Calculated properties

Zn₂BeO₃ (Imm2, no. 44) by r²SCAN+rVV10 => bulk modulus K 171 GPa
ordered Pd₃Cd₀.₅Zn₁.₅ (P2₁/m, no. 11) by DFT-r2SCAN => bulk modulus K 155 GPa
ZrCu₄Ag (F-43m, no. 216) by DFT-PBEsol => bulk modulus K 158 GPa
Sr8As5Te (I-4) by r²SCAN+rVV10 => bulk modulus K 41 GPa
MgPd₂In₃ (Fd-3m, no. 227) by DFT-r2SCAN => bulk modulus K 73 GPa
Ni₅GeP (P4/mmm, no. 123) by DFT-r2SCAN => bulk modulus K 211 GPa
LiNdO₂ (P2₁/c, no. 14) by DFT-r2SCAN => bulk modulus K 116 GPa
Sc₂Mg₂Cu (I4/mmm, no. 139) by DFT-r2SCAN => bulk modulus K 58 GPa
Heusler Co₂NbGa by DFT-r2SCAN => bulk modulus K 206 GPa
SrPdIn₆ (P4/mmm, no. 123) by DFT-r2SCAN => bulk modulus K 54 GPa
CrTiTaO₆ (P4₂nm, no. 102) by r²SCAN+U => bulk modulus K 235 GPa
LaAuGe (P63mc) by DFT-r2SCAN => bulk modulus K 86 GPa
BaPt(AsO₄)₂ (C2/m, no. 12) by DFT-r2SCAN => bulk modulus K 65 GPa
Sr₂Pt₇AlP₃ (I-4m2, no. 119) by DFT-r2SCAN => bulk modulus K 157 GPa
PaFeSb₂ (P4/nmm, no. 129) by r²SCAN+rVV10 => bulk modulus K 94 GPa
YPd₅P (P4/mmm, no. 123) by DFT-r2SCAN => bulk modulus K 154 GPa
eta-Hf₃N₂ by DFT-PBEsol => bulk modulus K 222 GPa
Sc₉In₃O₂ (P-3m1, no. 164) by DFT-r2SCAN => bulk modulus K 88 GPa
Mg₄Pt₂AlSi (P-6m2, no. 187) by r²SCAN+rVV10 => bulk modulus K 105 GPa
ZnNiSi₂O₆ (C2/c, no. 15) by r²SCAN+U => bulk modulus K 109 GPa
Zn₂ScSbO₆ (R3, no. 146) by r²SCAN+rVV10 => bulk modulus K 194 GPa
quadruple perovskite NdCu₃Fe₄O₁₂ by r²SCAN+U => bulk modulus K 209 GPa
n=2 Ruddlesden-Popper Rb₂SrNb₂O₇ by DFT-r2SCAN => bulk modulus K 93 GPa
Mn5Fe2 (C2/m) by DFT-r2SCAN => bulk modulus K 88 GPa
Ge₂N₃H (Cmc2₁, no. 36) by DFT-r2SCAN => bulk modulus K 73 GPa
chalcopyrite LISe by r²SCAN+rVV10 => bulk modulus K 36 GPa
alpha-quartz germanium oxide by DFT-r2SCAN => bulk modulus K 41 GPa [observed: bulk modulus 39.1 GPa (α-quartz)]
TmPd₂Si (Pnma, no. 62) by DFT-r2SCAN => bulk modulus K 143 GPa
Cu₂₄Ti₄OsMo₃Se₃₂ (I-42m, no. 121) by DFT-r2SCAN => bulk modulus K 36 GPa
NiAs-type NiTe (P63/mmc) by DFT-r2SCAN => bulk modulus K 53 GPa [observed: bulk modulus 103 GPa]
Rb₂Cu₂SnTe₄ (Fmm2, no. 42) by r²SCAN+rVV10 => bulk modulus K 26 GPa
MnPt5Ga (P4/mmm) by DFT-r2SCAN => bulk modulus K 196 GPa